Simulation summary

reaction Ir(MeCp)(chd)* → Ir(cyclo[CH2CHCHCHCHCH])(MeCp)* + H* on Ir(111), chd: 1,3-cyclohexadiene
functional: r2SCAN+rVV10//rev-vdW-DF2
remark: this method puts whole depositions too far uphill
ΔrE for separately adsorbed species: -3.16 eV

bare Pt(111), reaction HfCl4 → HfCl3* + Cl* at a full inhibitor layer of (dimethylamino)trimethylsilane (bound by SiMe3(NMe2) → SiC5H14N* + ½ H2; 1.8 per nm²), less one molecule per cell,, 1.67 nm² cell
functional: r2SCAN+rVV10
remark: not checked against measurements
final-state energy with products adsorbed, relative to reactants at infinite separation: -2.28 eV

Al(CH3)3I* ⟶ Al(CH3)3* + I* at the Al-terminated (110) facet of γ-phase TiAl
functional: RPBE//rev-vdW-DF2
remark: this method puts whole depositions too far uphill
ΔrE for separately adsorbed species: -0.07 eV

Si0.5Ge0.5(100)-(2×1), with one H on each dimer atom, etch step H(g) → H (on its neighbour Si), with the surface's Si-Si parted (the first reaction of H• near the Ge-Si dimer bond of (*Ge)2(*SiH)GeH), 1.22 nm² surface cell
functional: HSE06-D3(BJ)//r2SCAN+rVV10
remark: not checked against measurements; one random arrangement of the alloy
product energy with respect to the separated reactants: -0.96 eV

cyclo[CCHCH(O)CHCHCH]* + O* → cyclo[CCCH(O)CHCHCH]* + OH* on Rh(211)
functional: optB88-vdW//rev-vdW-DF2
remark: not checked against measurements
ΔrE for separately adsorbed species: -0.49 eV

(-111) facet of monoclinic HfO2 bearing 2.3 terminal and 2.3 bridging hydroxyl (OH) groups per square nanometer, reaction OH* + aniline → NHPh* + H2O, 1.31 nm² supercell
functional: HSE06-D3(BJ)//r2SCAN+rVV10
remark: not checked against measurements
final-state energy with products adsorbed, relative to reactants at infinite separation: -1.07 eV
ΔE_rxn (separated reactants → separated products): 0.02 eV
byproduct desorption energy, E_des: 1.09 eV

Si(111), with one H on each top Si atom, etch step (*Si)3SiF + F2(g) → (*Si)2SiF2 + *SiF (F2 breaking the Si-Si back bond), 1.15 nm² cell
functional: r2SCAN+rVV10
remark: not checked against measurements
product energy with respect to the separated reactants: -6.90 eV

amorphous SiO2 with 4.1 Si-CH3 groups/nm², reaction MoCl5 → MoCl4* + Cl* (opening one of the surface's Si-O bonds), 1.45 nm² supercell
functional: r2SCAN+rVV10
remark: not checked against measurements; may include the release of crowding strain; one patch of a glass that a learned potential made; the slab may have a lower form
final-state energy with products adsorbed, relative to reactants at infinite separation: 1.18 eV